Calculated properties

With r2SCAN+rVV10, we obtain for the etch step (*O)SiF3 + HF(g) + H2O(g) → *OH + H2O(g) + SiF4(g) (HF breaking the last Si-O back bond, with H2O as the proton's relay; once the site has reacted with 2 HF) on α-cristobalite SiO2 (101) slab, NH2 coverage 4.9 nm⁻² (cell area 1.63 nm²) (remark: this method missed its lab check on barriers; a higher saddle may lie on the way; a lower path may exist; the saddle covers only a later part of the step; the saddle covers only part of the step; the surface is metastable, as it has a lower form) a reverse barrier (from the adsorbed products) of 0.28 eV.